| crystal | case | method | remark | result |
|---|---|---|---|---|
| reaction Ru(C2H5)Cp(CO)2* → RuCp(CO)2* + C2H5* on Ru(10-15) | - | RPBE//rev-vdW-DF2 | - | energy barrier for the surface reaction from the adsorbed initial state 0.87 eV; transition-state energy relative to the gas-phase reactant 0.18 eV |
| reaction Mo(C6H6)2* → Mo(cyclo[CCHCHCHCHCH])(C6H6)* + H* on Mo(110) precovered with 11.4 H per nm² | 1.75 nm² cell | r2SCAN+rVV10//rev-vdW-DF2 | the same calculation in rev-vdW-DF2 missed its lab check on clean surfaces' barriers; the barrier may be too high, as the path starts above the reactants' lowest state | energy barrier for the surface reaction from the adsorbed initial state 0.80 eV; transition-state energy relative to that on the clean surface, both referenced to the gas phase 0.44 eV |